At the PBE level, CoPtMnNi [P4mm] shows a density of states within about 0.2 eV of the Fermi energy of 1.459 states/eV per atom, a ⟨vF⟩ of 1.944 10⁵ m/s, a spin polarization around the Fermi energy of -3.55 %, a largest on-site spin moment of 2.889 Bohr magnetons, a Drude ħω_p (rms average over x, y and z) of 4.574 eV and a Drude ħω_p (ab-plane component) of 4.663 eV.
At the r2SCANh level, Ta3VO10 [Pm] (at a pressure of 20 GPa) shows a calculated lowest direct bandgap of 3.010 eV.
According to r²SCAN, tetragonal barium titanium oxide [P4mm] has a structural energy difference relative to the Pm-3m form of -4.27 meV atom⁻¹.
According to PBEsol, Ta2CrC3 [Immm] (+1% isotropic strain within the (001) plane) has a largest Ta–ligand distance in the first coordination shell of 2.226 Å and an ε⊥ (normal to the (001) plane) of -0.717 %.
At the GFN1-xTB (tight binding) level, Ge5Si [Imm2] (-3% [100] uniaxial strain) (remark: without LO-TO splitting) shows a maximum zone-center phonon frequency (no LO-TO splitting) of 328 1/cm.
At the PBE+D3(BJ) level, IrCuAs2I2 [P21/c] (at 8 GPa) shows a unit-cell parameter a of 6.113 Å, a unit cell dimension b of 6.185 Å, a cell length c of 6.239 Å, a density ρ of 9.287 g cm⁻³, an average nearest-neighbor distance of 2.510 Å and a shortest Ir–neighbor distance in the first coordination shell of 2.529 Å.
At the SevenNet-0 (machine-learned potential) level, K3Ag3P2 [Pmmm] (remark: without LO-TO splitting) shows a maximum zone-center phonon frequency (no LO-TO splitting) of 415 1/cm.
At the PET-OMat-S (machine-learned potential) level, CaGe4S5 [I4/mmm] (remark: without LO-TO splitting) shows a maximum zone-center phonon frequency (no LO-TO splitting) of 278 1/cm.